{"formula": "amorphous SiO₂ surface bearing 4.1 OH groups per nm²", "case": "reaction OH* + AcOH → OAc* + H2O (AcOH = acetic acid), 1.45 nm² cell", "xc": "r2SCAN+rVV10", "remark": "one patch of a glass that a learned potential made; the slab has a lower form", "dTS(H–O) of the bond formed in the reaction [Å]": 1.22, "dTS(Si–O) of the bond formed in the reaction [Å]": 1.84, "O–H separation at the saddle point for the bond that breaks [Å]": 1.17, "Si–O separation at the saddle point for the bond that breaks [Å]": 1.78, "lower bound on ν_imag of the transition state [cm^-1]": 210, "ZPE contribution to the energy of the transition state measured from the separated reactants [eV]": -0.03}
{"formula": "Cu2O(100) with 5.6 bridging OH per nm² (a model of copper's native oxide)", "case": "reaction O-H* + RuO4 → O* and (RuO4·H)*, 1.43 nm² cell", "xc": "r2SCAN+rVV10", "dTS(H–O) of the bond formed in the reaction [Å]": 1.07, "O–H separation at the saddle point for the bond that breaks [Å]": 1.45, "lower bound on ν_imag of the transition state [cm^-1]": 277}
{"formula": "amorphous Al2O3 with 7.2 OH per nm²", "case": "reaction nPrCOOH → C4H7O2* + H* (by O-H scission; nPrCOOH = butanoic acid), 1.11 nm² cell", "xc": "r2SCAN+rVV10", "remark": "one patch of a glass that a learned potential made; the slab has a lower form", "dTS(H–O) of the bond formed in the reaction [Å]": 1.14, "dTS(O–Al) of the bond formed in the reaction [Å]": 1.87, "O–H separation at the saddle point for the bond that breaks [Å]": 1.33, "lower bound on ν_imag of the transition state [cm^-1]": 210}
{"formula": "Si0.5Ge0.5(100)-(2×1), with one H on each dimer atom", "case": "reaction Si-H* + Ti(OiPr)4 → Si-Ti(OiPr)3* + iPrOH (ligand exchange on a hydrogen-ended surface), 1.22 nm² cell", "xc": "r2SCAN+rVV10", "remark": "crowded by its periodic images; one random arrangement of the alloy", "transition-state interatomic distance of the H–O bond made in the reaction [Å]": 1.06, "transition-state interatomic distance of the Ti–Si bond made in the reaction [Å]": 3.62, "R(Si-H) in the transition-state geometry, bond broken [Å]": 2.07, "R(Ti-O) in the transition-state geometry, bond broken [Å]": 1.99, "lower bound on the magnitude of the imaginary frequency at the transition state [cm^-1]": 70}
{"formula": "amorphous HfO₂ surface bearing 6.7 OH groups per nm²", "case": "reaction BuSH → SBu* + H* (by S-H scission; BuSH = butanethiol), 1.19 nm² cell", "xc": "r2SCAN+rVV10", "remark": "one patch of a glass that a learned potential made", "dTS(H–O) of the bond formed in the reaction [Å]": 1.22, "dTS(S–Hf) of the bond formed in the reaction [Å]": 2.72, "S–H separation at the saddle point for the bond that breaks [Å]": 1.64, "lower bound on ν_imag of the transition state [cm^-1]": 408}